Computed values

* NiPtH6 (R-3): r²SCAN density of states within about 0.2 eV of the Fermi level 0.151 states/eV per atom